Computed values

SevenNet-0+D3(BJ) (machine-learned potential) run on ordered Ge0.5Si2.5N4 (F-43m, no. 216) finished: formation energy = -1.0 eV/atom
MS-PBEl run on Ti4RuFe3 (I4/mmm), I4/mmm order with 42% unlike pairs (remark: doubtful: it includes the strain energy of another functional's geometry) finished: formation energy = -0.5 eV/atom
revTPSS run on intermetallic Ca2RhPt3 (R-3m, no. 166) (remark: doubtful: it includes the strain energy of another functional's geometry) finished: formation energy = -0.7 eV/atom
LAK run on CaB2Se4 (Cccm, no. 66) finished: formation energy = -0.7 eV/atom